* SrCaGa2N2 (#99): r2SCAN ε_1 at 633 nm 1.6, ε″(633 nm) 6.0
* RbNi2F6 (#227): r2SCAN+U theoretical band gap 0.00 eV